Simulation summary

According to HSE06+SOC, n-type carriers in Ba2SnSbP (P2_1/m, no. 11) has a thermoelectric power (TEP) at 600 K with doping of 1e+18 per cubic centimetre of -166 μV K⁻¹, a thermoelectric power (TEP) at 600 K with doping of 1e+19 per cubic centimetre of -208 μV K⁻¹ and a thermoelectric power (TEP) at 600 K with doping of 1e+20 per cubic centimetre of -91 μV K⁻¹.
According to r2SCAN+SOC, n-type carriers in ScInS3 (scandium indium sulfide) (P2_1/m, no. 11) has a thermoelectric power (TEP) at 600 K with doping of 1e+18 per cubic centimetre of -694 μV K⁻¹, a thermoelectric power (TEP) at 600 K with doping of 1e+19 per cubic centimetre of -496 μV K⁻¹, a thermoelectric power (TEP) at 600 K with doping of 1e+20 per cubic centimetre of -302 μV K⁻¹ and a thermoelectric power (TEP) at 600 K with doping of 1e+21 per cubic centimetre of -128 μV K⁻¹.
At the r2SCAN+SOC level, n-type carriers in spinel Y2MgS4 shows a thermoelectric power (TEP) at 600 K with doping of 1e+18 per cubic centimetre of -488 μV K⁻¹, a thermoelectric power (TEP) at 600 K with doping of 1e+19 per cubic centimetre of -293 μV K⁻¹ and a thermoelectric power (TEP) at 600 K with doping of 1e+20 per cubic centimetre of -124 μV K⁻¹.
According to HSE06, electrons in SmAsO4 (I41/a) has a thermoelectric power (TEP) at 600 K with doping of 1e+18 per cubic centimetre of -604 μV K⁻¹, a thermoelectric power (TEP) at 600 K with doping of 1e+19 per cubic centimetre of -412 μV K⁻¹, a thermoelectric power (TEP) at 600 K with doping of 1e+20 per cubic centimetre of -254 μV K⁻¹ and a thermoelectric power (TEP) at 600 K with doping of 1e+21 per cubic centimetre of -134 μV K⁻¹.
At the HSE06+SOC level, electrons in Cu2MgSiSe4 (I-42m) shows a thermoelectric power (TEP) at 600 K with doping of 1e+18 per cubic centimetre of -363 μV K⁻¹, a thermoelectric power (TEP) at 600 K with doping of 1e+19 per cubic centimetre of -178 μV K⁻¹ and a thermoelectric power (TEP) at 600 K with doping of 1e+20 per cubic centimetre of -65 μV K⁻¹.
According to HSE06+SOC, p-type conduction in Ti2TlC MAX phase has a thermoelectric power (TEP) at 600 K with doping of 1e+18 per cubic centimetre of 17 μV K⁻¹, a thermoelectric power (TEP) at 600 K with doping of 1e+19 per cubic centimetre of 17 μV K⁻¹, a thermoelectric power (TEP) at 600 K with doping of 1e+20 per cubic centimetre of 17 μV K⁻¹ and a thermoelectric power (TEP) at 600 K with doping of 1e+21 per cubic centimetre of 17 μV K⁻¹.
According to r2SCAN+SOC, n-type carriers in ordered Mg0.5Zn0.5Te (P-4m2, no. 115) has a thermoelectric power (TEP) at 600 K with doping of 1e+18 per cubic centimetre of -384 μV K⁻¹, a thermoelectric power (TEP) at 600 K with doping of 1e+19 per cubic centimetre of -209 μV K⁻¹ and a thermoelectric power (TEP) at 600 K with doping of 1e+20 per cubic centimetre of -112 μV K⁻¹.
At the r2SCAN+SOC level, holes in triclinic WO3 (P-1) shows a thermoelectric power (TEP) at 600 K with doping of 1e+18 per cubic centimetre of 819 μV K⁻¹, a thermoelectric power (TEP) at 600 K with doping of 1e+19 per cubic centimetre of 621 μV K⁻¹, a thermoelectric power (TEP) at 600 K with doping of 1e+20 per cubic centimetre of 423 μV K⁻¹ and a thermoelectric power (TEP) at 600 K with doping of 1e+21 per cubic centimetre of 231 μV K⁻¹.
According to HSE06+SOC, p-type conduction in BaAu2 intermetallic (P6/mmm, no. 191) has a thermoelectric power (TEP) at 600 K with doping of 1e+18 per cubic centimetre of -12 μV K⁻¹, a thermoelectric power (TEP) at 600 K with doping of 1e+19 per cubic centimetre of -12 μV K⁻¹, a thermoelectric power (TEP) at 600 K with doping of 1e+20 per cubic centimetre of -11 μV K⁻¹ and a thermoelectric power (TEP) at 600 K with doping of 1e+21 per cubic centimetre of -12 μV K⁻¹.
At the HSE06+SOC level, n-type carriers in BaSi7N10 (Pc, no. 7) shows a thermoelectric power (TEP) at 600 K with doping of 1e+18 per cubic centimetre of -558 μV K⁻¹, a thermoelectric power (TEP) at 600 K with doping of 1e+19 per cubic centimetre of -360 μV K⁻¹, a thermoelectric power (TEP) at 600 K with doping of 1e+20 per cubic centimetre of -172 μV K⁻¹ and a thermoelectric power (TEP) at 600 K with doping of 1e+21 per cubic centimetre of -42 μV K⁻¹.
At the HSE06 level, electrons in K3HoV2O8 (P-3m1) shows a thermoelectric power (TEP) at 600 K with doping of 1e+18 per cubic centimetre of -709 μV K⁻¹, a thermoelectric power (TEP) at 600 K with doping of 1e+19 per cubic centimetre of -511 μV K⁻¹, a thermoelectric power (TEP) at 600 K with doping of 1e+20 per cubic centimetre of -316 μV K⁻¹ and a thermoelectric power (TEP) at 600 K with doping of 1e+21 per cubic centimetre of -140 μV K⁻¹.
According to r2SCAN+SOC, n-type carriers in SrTa2O3(PO4)2 (R-3m, no. 166) has a thermoelectric power (TEP) at 600 K with doping of 1e+18 per cubic centimetre of -617 μV K⁻¹, a thermoelectric power (TEP) at 600 K with doping of 1e+19 per cubic centimetre of -420 μV K⁻¹, a thermoelectric power (TEP) at 600 K with doping of 1e+20 per cubic centimetre of -234 μV K⁻¹ and a thermoelectric power (TEP) at 600 K with doping of 1e+21 per cubic centimetre of -138 μV K⁻¹.
According to r2SCAN+SOC, n-type carriers in Bi2TiO5 (bismuth titanium oxide) (Pnma, no. 62) has a thermoelectric power (TEP) at 600 K with doping of 1e+18 per cubic centimetre of -718 μV K⁻¹, a thermoelectric power (TEP) at 600 K with doping of 1e+19 per cubic centimetre of -520 μV K⁻¹, a thermoelectric power (TEP) at 600 K with doping of 1e+20 per cubic centimetre of -322 μV K⁻¹ and a thermoelectric power (TEP) at 600 K with doping of 1e+21 per cubic centimetre of -133 μV K⁻¹.
According to HSE06+SOC, n-type carriers in Ag2Se (silver selenide) (Pnma, no. 62) has a thermoelectric power (TEP) at 600 K with doping of 1e+18 per cubic centimetre of -70 μV K⁻¹, a thermoelectric power (TEP) at 600 K with doping of 1e+19 per cubic centimetre of -196 μV K⁻¹ and a thermoelectric power (TEP) at 600 K with doping of 1e+20 per cubic centimetre of -85 μV K⁻¹.
At the HSE06+SOC level, n-type carriers in Cu2MgSn3S8 (copper magnesium tin sulfide) (R-3m, no. 166) shows a thermoelectric power (TEP) at 600 K with doping of 1e+18 per cubic centimetre of -571 μV K⁻¹, a thermoelectric power (TEP) at 600 K with doping of 1e+19 per cubic centimetre of -376 μV K⁻¹, a thermoelectric power (TEP) at 600 K with doping of 1e+20 per cubic centimetre of -194 μV K⁻¹ and a thermoelectric power (TEP) at 600 K with doping of 1e+21 per cubic centimetre of -58 μV K⁻¹.
According to r2SCAN+SOC, p-type conduction in BaP3 (barium phosphide) (P2_1/c, no. 14) has a thermoelectric power (TEP) at 600 K with doping of 1e+18 per cubic centimetre of 727 μV K⁻¹, a thermoelectric power (TEP) at 600 K with doping of 1e+19 per cubic centimetre of 529 μV K⁻¹, a thermoelectric power (TEP) at 600 K with doping of 1e+20 per cubic centimetre of 332 μV K⁻¹ and a thermoelectric power (TEP) at 600 K with doping of 1e+21 per cubic centimetre of 141 μV K⁻¹.